DFT results

Q: What does LDA give for Pt₅AgSi in P4/mmm, No. 123?
A: The electronic DOS in a window of about ±0.4 eV centered on the Fermi energy is 0.734 states/eV per atom.

Task: estimate the PBEsol result for Al substituting for Co in Fe6Co2PdNi3 in P2/m (1 in 4).
Answer: electronic DOS in a window of about ±0.4 eV centered on the Fermi energy 0.959 states/eV per atom, degree of spin polarisation around EF -27.06 %, net spin magnetic moment per cell 38.3 μ_B and largest local spin magnetic moment μ_spin 2.607 μ_B

Task: estimate the HSE06 result for a neutral vacancy on the Ti sublattice (VTi) (site 3 of 3) in Ti₅Cu₃ in P4/mmm, No. 123 (32-atom supercell, Cu-rich conditions) (remark: doubtful: it includes the strain energy of another functional's geometry).
Answer: defect formation enthalpy ΔHf 3.57 eV

Q: What does r2SCAN+rVV10 give for In₂GaAlSe₆ in C2/c, No. 15?
A: The conduction-band effective mass is 0.16 m0.